DFT results

Crystal  Space group  System  Functional  Remark  Result
HfGeSi4N8  I-4  -  GGA-PBE  -  conduction-band effective mass 0.51 m_0
ordered Hf₀.₂₅Ti₀.₇₅N  Cmmm, #65  neutral missing N atom (next to 1 Hf and 5 Ti), 32-atom cell  LAK  -  N(E) within ~0.4 eV of E_F 0.388 states/eV per atom
Al₁₃Os₄  P-1, #2  Cd atom occupying an Al lattice site (site 7 of 7), 1 in 26  GGA-PBE  -  N(E) within ~0.4 eV of E_F 0.295 states/eV per atom
MoWO6  P4mm  -  GGA-PBE  doubtful: the cell and its end members may not have kept one structure  mixing energy relative to WO₃ and MoO₃ in the P4/nmm structure 4.364 meV atom⁻¹
ordered Sn₀.₁₂₅Si₀.₃₇₅Ge₀.₅  Cm, #8  B atom occupying a Si lattice site (site 2 of 3), 16.7% B  WC  -  theoretical electronic gap between occupied and empty levels 0.000 eV
CdHfRe₂Fe₂  Pm, #6  -  MACE-MPA-0 (machine-learned potential)  -  Voigt–Reuss–Hill shear modulus 64.23 GPa; Hill-averaged Young's modulus 171.4 GPa; highest Γ-point phonon frequency of the simulation cell 251.3 cm⁻¹; VRH Poisson's ratio 0.335; polycrystalline longitudinal sound velocity 4.342 km/s; speed of sound (shear waves, polycrystal) 2.165 km/s
Ba3Ac  P63/mmc  Sr substituting for Ba, 1 in 18  PET-OMat-S (machine-learned potential)  -  substitutional energy 0.00 eV
ordered Si₀.₇₅Ge₀.₂₅O₂  C2, #5  -  GGA-PBEsol  -  formation enthalpy -2.48 eV atom⁻¹